DFT results

Crystal; Space group; Theory; Mixing energy relative to Na and In in the Im3̄m structure [meV per atom]
NaIn; Pm-3m; PET-OMat-S (machine-learned potential); -75.97